We ran ωB97M-V//ωB97X-D3(BJ) on the gas-phase reaction Al(CH3CH(CH3)O)(CH3)2 + SiCl(OSiH3)3 → Al(CH3CH(CH3)O)(CH3)Cl + Si(CH3)(OSiH3)3 (second reactant: a molecular model of a chloride; surface modeled: silica) (remark: another of the model's groups binds in the highest saddle, which may lie too low) and found that its κ_Eck at 100 °C for the highest-lying TS is 1, its κ_Eck at 200 °C for the highest-lying TS is 1, its κ_Eck at 300 °C for the highest-lying TS is 1 and its κ_Eck at 400 °C for the highest-lying TS is 1.
We ran HSE06 on r2SCAN geometries on an In atom (bonded to 5 O; to 4 O without the defect; 2.54 Å from the defect) at interstitial H (charge -1; as a hydroxyl; nearest metals In at 2.5 Å, In at 2.6 Å, In at 2.8 Å, In at 2.9 Å and In at 3.0 Å) in a-In2O3 (remark: such values missed their lab check, which had only other elements; a learned potential made the glass; it may ionize in a larger cell; metals trap two of the electrons, and in HSE06 such forms are almost never as stable as charge +1; includes a lasting rearrangement of the glass) and found that its QCC C_Q for In-115 is -267 MHz.
When an O atom (bonded to O, and to 2 Ga of the surface) of intact adsorbed O3 on bare GaAs(110) (coverage 0.74 per nm²) is calculated with r2SCAN on r2SCAN+rVV10 geometries (remark: at best metastable, as a reacted form is lower; a bond of the surface opens), the ground-state Bader charge of O is -0.73 e.
When the gas-phase abstraction CrO2Cl2 + CH3 → CrO2Cl + CH3Cl is calculated with ωB97X-D3(BJ), the Hirshfeld charge of Cr in the first product is 0.77 e, the new C–Cl bond length in the second product is 1.77 Å, the Mayer bond index for the C-Cl bond formed in the second product is 0.97 and the net charge on C in the second product from Hirshfeld population analysis is -0.08 e.
When an As vacancy near the interface of pseudomorphic In0.5Ga0.5P on GaAs(001) (4.9-Å depth into GaAs relative to interface 1, bonded to 4 Ga atoms) is calculated with HISS (remark: one site in one model; the same calculation in HSE06 missed its lab check), the U_eff (q = +2) is -0.20 eV, the U_eff (q = +1) is 0.95 eV and the U_eff (q = 0) is -0.04 eV.
We ran HSE06 (partly with r2SCAN force constants) + T-matrix and Boltzmann transport on interstitial Ni in alpha-Al2O3 in R-3c (neutral, 1e20 defects/cm³, averaged over directions) (remark: the same calculation in r2SCAN missed its lab check) and found that its lattice thermal conductivity κL at 300 K with the defect modeled as a massless force-constant perturbation is 26.2 W/m-K.
We ran rev-vdW-DF2//r2SCAN+rVV10 on the etch step *TaCl2 + *Cl → TaCl3(g) (the Ta is an adatom, and takes Cl from the terrace) on Ta(110) with 3.3 Cl per nm² on its terrace (1.23 nm² cell) (remark: not checked against measurements; a higher saddle may lie on the way; other bonds change too) and found that its reaction barrier is 0.58 eV, its reverse activation barrier relative to the adsorbed products is 0.37 eV and its largest cumulative energy rise from any state to a later one on the reaction and desorption pathway is 5.17 eV.
We ran rev-vdW-DF2 on an ordered monolayer of the phosphonic acid C2H7O3P (R-PO(OH)2 → RPO3H* + H*, R = ethyl, H* on a surface anion) on bare GaN(10-10) surface (surface density 2.43 molecules per nm², 2 in each cell) (remark: this kind of calculation missed its lab check; protons moved, so the layer isn't quite the equation's product) and found that its monolayer thickness (top atom of the uncoated surface to top atom of the molecules, excluding H) is 4.1 Å.
We ran HSE06 on In_Hf near the a-HfO2/a-InGa3Zn2O8 interface (distance to interface 1 = 0.4 Å, in a-HfO2, O coordination number 6) (remark: one site in one model) and found that its total spin magnetic moment (q = 0) is 1 μB, its d_min of the In atom (bond to O, q = 0) is 2.075 Å, its IAO atomic charge of In for the defect in charge state 0 is 1.24 e and its largest atomic Hirshfeld spin population, on O, charge state 0 is 0.77 μB.
We ran PBEsol on an ordered alloy with Se substituting for 1 of 16 Mo atoms in molybdenum in No. 229 (charge-neutral Mo15Se cell with Pm-3m symmetry) and found that its lattice constant a_avg expressed for the parent unit cell is 3.129 Å.
We ran r2SCAN on boron at the silicon position neighboring an oxygen interstitial in 4H-silicon carbide (4H polytype, charge 0, C1 but nearly Cs symmetry, local vibrational mode: the 2nd highest of 3) and found that its ν_harm is 1040 cm⁻¹ and its harmonic LVM frequency for ¹⁰B instead of ¹¹B at the defect B site is 1065 cm⁻¹.
When calcium at the gallium position neighboring titanium at the gallium position in monoclinic gallium oxide (charge +1, spin 1/2, on the Ga site with 6 O at a mean 2.00 Å and the Ga site with 6 O at a mean 2.00 Å, about C1 symmetry, nucleus: Ti with 6 O at 1.81 to 2.11 Å, part of the defect, 5.12 Å from the atom with the most spin) is calculated with r2SCAN on HSE06 geometries, the N↑ − N↓ in the atom's Voronoi cell is 0.000 electrons.
When nitrogen at the oxygen position in A-type lanthanum oxide (spin state with total moment 0 μB for defect charge +1 and 1 μB for defect charge 0, metastable form of the defect at charge 0) is calculated with HISS (remark: one charge is never the lowest (negative U); this method missed its lab check), the ε(1+/0) − Ev is 4.91 eV and the Ec − ε(1+/0) is 0.98 eV.
When an O vacancy near the interface of amorphous La2O3 on amorphous SiO2 (1.2 Å into the amorphous SiO2 from interface 1, total charge +1, reaction: Si-H-Si → Si-Si + H on a nearby anion) is calculated with r2SCAN + harmonic transition-state theory (remark: one path at one site in one model; an end point may not be fully relaxed; only H's modes are counted; no tunnelling; not checked against measurements), the KIE (kH/kD) of the forward reaction at 125 °C is 1.8 and the KIE (kH/kD) of the forward reaction at 400 °C is 1.5.
When volume diffusion of Mn in fcc Ir is calculated with r2SCAN (remark: this method missed its lab check), the activation energy of diffusion, Ea, with any defect formation energy included is 4.28 eV.
When Nb_4 on clean rutile TiO2(110) (most stable isomer not lying flat on the surface) is calculated with r2SCAN+rVV10 (remark: depends on the slab's thickness), the d_min(Nb-Nb) in the cluster is 2.51 Å, the min. distance to a surface oxygen atom is 2.03 Å, the Bader net charge on the supported cluster (positive = electron-deficient) is 2.59 e, the Σm_Hirshfeld over the cluster atoms (spin only) is 0.5 μB and the metal–support adhesion energy of the whole cluster, with the free cluster held in its adsorbed shape (positive if bound) is 9.41 eV.
When a phosphorus interstitial in sinoite (disilicon dinitride oxide) is calculated with HSE06 (remark: a lower state may be missing; the host's gap may be too narrow; this method missed its lab check), the Ec − ε(1-/3-) is 1.33 eV.
We ran ωB97X-D3(BJ) on the gas-phase ligand exchange between Mo(N(CH3)2)4 and SiH2Cl2 yielding Mo(N(CH3)2)3(SiHCl2) and HN(CH3)2 and found that its TS entropy at 298 K and 1 bar relative to separated reactants (singlet pathway, step 1 of 2) is -154.4 J/(mol K) and its change in zero-point energy from the free reactants to the transition state of step 1 of 2 on the singlet surface is -1.9 kJ mol⁻¹.
We ran rev-vdW-DF2 on molybdenum disulfide in No. 194 (2H structure, (0001)[1-100] shear strain applied, other strain components free to relax) (remark: the same calculation in r2SCAN+rVV10 missed its lab check) and found that its τ_ideal (true shear stress, first peak) is 0.59 GPa.
When an O atom (neighbours Ga at 1.88 Å (which has 5 O), In at 2.01 Å (5 O), In at 2.09 Å (6 O)) in a-InGaZnO4 cooled at a rate of 270 × 10¹² K/s (sample from quench run 8, no defects, structurally rearranged to lower energy, line broadening of 1 eV, absolute energy scale set by the measured peak of ZnO) is calculated with LAK with a full core hole on r2SCAN geometries (remark: not checked against measurements; a learned potential made the glass), the oxygen K-edge photoabsorption cross section at peak 1 of 4 is 0.57 Mb, the cross section at the 2nd of 4 maxima in the O K-edge NEXAFS is 0.78 Mb, the O K-edge XANES intensity at the top of peak 3 of 4 (as a cross section) is 0.74 Mb and the O K-edge XAS intensity at the top of peak 4 of 4 (as a cross section) is 0.43 Mb.
We ran TASK on interstitial O near the interface of amorphous HfO2 on amorphous In2O3 (6.8 Å into the amorphous In2O3 from interface 1, bonded to 1 In + 2 O at charge +2, bonded to 4 In at charge -2) (remark: one site in one model; a metastable level in HSE06; the glass itself may hold the carrier; includes a wider rearrangement of the stack; the defect moves or rebonds away from this site; not converged with the cell's size; its depth differs with its charge; the same calculation in HSE06 missed its lab check) and found that its Fermi level above the amorphous In2O3 VBM at which charge states 0 and -1 have equal formation energy is 1.74 eV and its Fermi level above the amorphous In2O3 VBM at which charge states -1 and -2 have equal formation energy is 0.76 eV.
When the reaction SiH3CH3* → CH3* + SiH3* on Si-terminated MnP-type RhSi(011) (b < a < c) with 12.6 Si per nm² preadsorbed (surface cell area 1.58 nm²) is calculated with RPBE//rev-vdW-DF2 (remark: not checked against measurements; the search may have missed a lower arrangement of the layer), the surface reaction energy ΔE, each adsorbate in its own cell is -0.75 eV.
We ran rev-vdW-DF2 on the band of the Si-O stretch of OH bonded to Si (mixed with the motion of the slab's own bonds; 3 modes per cell) at the reacting site after the step O-H* + SiMe3(NMe2) → O-SiMe3* + HNMe2 on OH-terminated α-cristobalite SiO2(101) with 4.9 single Si-OH groups per nm² (cell area 1.6 nm²) (remark: the product may have lower forms) and found that its mean length of the bonds involved in the stretch is 1.637 Å.
We ran RPBE on Al diffusion along the (11-24)[1-100] symmetric tilt grain boundary in hcp Ru (remark: the same calculation in r2SCAN missed its lab check) and found that its energy of Al in the substitutional position above its ground-state configuration there is 0.00 eV, its ΔE(Al_Ru–V_Ru) vs. the lowest-energy Al configuration there is 1.24 eV and its relative stability of the Al interstitial/interstitialcy (energy above the lowest-energy Al state there) is 0.46 eV.